{"formula": "Ni3Cd2O5", "sg": "R-3m", "xc": "r2SCAN+U", "remark": "the magnetic order is undecided", "magnetization M [μ_B/atom]": 0.20}